Simulation summary

According to DFT (r2SCAN), rhombohedral Ca1 Li2 Na2 P2 (space group No. 166) has a volume of 19.5 Å³ per atom.
According to DFT (r2SCAN), tetragonal F5 Ni1 Rb2 (space group No. 123) has a volume of 18.0 Å³ per atom.
According to DFT-PBE, orthorhombic B2 Co7 Fe8 Mn2 (space group No. 65) has a volume of 10.8 Å³ per atom.
At the DFT (r2SCAN) level, hexagonal Al4 Ti3 (space group No. 187) shows a volume of 16.0 Å³ per atom.
According to DFT (r2SCAN), Li2CrH6 (space group P-62m) has a volume of 6.4 Å³ per atom.
At the r2SCAN+rVV10 level, monoclinic I1 N1 Zr1 (space group No. 14) shows a volume of 24.4 Å³ per atom.
According to DFT (r2SCAN), monoclinic O6 W2 Zn1 (space group No. 14) (spin-restricted) has a volume of 11.1 Å³ per atom.
According to r2SCAN+rVV10, orthorhombic Be2 I1 P1 (space group No. 59) has a volume of 20.4 Å³ per atom.
At the r2SCAN+rVV10 level, triclinic Cr1 K1 O6 V1 (space group No. 2) shows a volume of 15.7 Å³ per atom.
At the r2SCAN+rVV10 level, Pt3Ga3Ge4 (space group Im-3m) (no spin) shows a volume of 16.9 Å³ per atom.
According to r2SCAN+rVV10, Cu2(CO3)Br2 (space group C2) has a volume of 15.6 Å³ per atom.
According to DFT (r2SCAN), orthorhombic Cu1 Hf4 Si2 (space group No. 65) has a volume of 17.2 Å³ per atom.
According to r2SCAN+U, La4Co4O11 (space group Pm) has a volume of 12.6 Å³ per atom.
At the r2SCAN+U level, monoclinic Al1 Ba1 Fe1 O4 (space group No. 5) shows a volume of 15.7 Å³ per atom.
According to DFT (r2SCAN), tetragonal C1 Co3 Ga1 Mn4 (space group No. 107) has a volume of 11.8 Å³ per atom.
At the DFT-PBEsol level, KVMoO6 (space group P21) shows a volume of 13.8 Å³ per atom.
At the r2SCAN0 level, tetragonal Cl2 Li1 Na1 (space group No. 129) shows a volume of 21.9 Å³ per atom.
According to PBE0, monoclinic C2 Lu1 O6 Rb1 (space group No. 11) has a volume of 14.1 Å³ per atom.
According to DFT (r2SCAN), GdPt2Ga5 (space group Immm) has a volume of 17.9 Å³ per atom.
According to DFT (r2SCAN), triclinic Fe4 Mo2 O13 (space group No. 2) has a volume of 13.0 Å³ per atom.
At the DFT (r2SCAN) level, orthorhombic Al2 Hg1 O4 (space group No. 19) shows a volume of 13.2 Å³ per atom.
At the DFT (r2SCAN) level, HoTiSi (space group P4/nmm) (no spin) shows a volume of 20.2 Å³ per atom.
According to DFT (r2SCAN), rhombohedral Ba2 Ca3 Fe2 H13 (space group No. 160) has a volume of 12.8 Å³ per atom.
At the DFT-PBE level, tetragonal Al1 Ni2 Sb1 Zr2 (space group No. 115) shows a volume of 18.5 Å³ per atom.
According to r2SCAN+U+rVV10, monoclinic F4 Li2 Mn1 (space group No. 15) has a volume of 10.6 Å³ per atom.
At the DFT (r2SCAN) level, hexagonal La3 Nb1 Sb5 (space group No. 189) shows a volume of 28.1 Å³ per atom.
According to r2SCAN+rVV10, tetragonal In1 S3 Tl4 (space group No. 87) has a volume of 26.7 Å³ per atom.
According to DFT (r2SCAN), monoclinic B3 O6 Y1 (space group No. 4) has a volume of 8.4 Å³ per atom.
According to DFT (r2SCAN), orthorhombic As1 K1 Mn3 S2 (space group No. 71) has a volume of 24.5 Å³ per atom.
According to DFT (r2SCAN), orthorhombic Al2 Mg2 O5 (space group No. 33) has a volume of 12.4 Å³ per atom.
According to r2SCAN+rVV10, orthorhombic Fe1 Ga1 N2 (space group No. 33) has a volume of 11.3 Å³ per atom.
At the r2SCAN+rVV10 level, SOF4 (space group C2/c) shows a volume of 10.7 Å³ per atom.